First-principles data

Al11 In1 Sb12 (Cm, monoclinic) by GGA-PBEsol → ΔH_f 0.03 eV per atom
Te4O9 (R-3), W substituting for Te (6-fold site), 1 in 8 by rev-vdW-DF2 → theoretical maximum bandgap in the neighbourhood of the Fermi energy 2.297 eV, theoretical highest occupied to lowest unoccupied eigenvalue gap 2.297 eV
Pd1 Ru4 Si5 (P4/mmm, tetragonal), (110)-oriented surface, t_film = 6.2 Å by HSE06 → work function φ 4.91 eV
Cu1 Pt2 Si2 Sr1 (P-3m1, trigonal), (10-10)-oriented surface, t_film = 3.6 Å by HSEsol (remark: doubtful: it includes the strain energy of another functional's geometry) → surface energy per unit area 1.79 J/m^2